Task: estimate the GGA-PBEsol result for trigonal WInO4 (tungsten indium oxide) (#164) (-1% biaxial strain in the (10-10) plane).
Answer: energy relative to the unstrained cell 0.883 meV/atom and mean in-plane stress, positive in tension -0.604 GPa